Calculated properties

Compound & Symmetry & Theory & Lowest optical phonon at the zone centre (negative if imaginary) [cm⁻¹] \\
\hline
AuNa4Br2Cl & P2/m, no. 10 & PET-OMAD-S (machine-learned potential) & 40.69 \\
Au3Nb4 & P6/mmm, no. 191 & MACE-MPA-0 (machine-learned potential) & 46.71 \\